DFT results

Formula  Symmetry  Theory  Result
Sn3SeTe2  P-3m1  PBEsol  average volume per atom 29 A^3/atom
In2NAs  P-4m2  LDA  formation energy per atom -0.1 eV per atom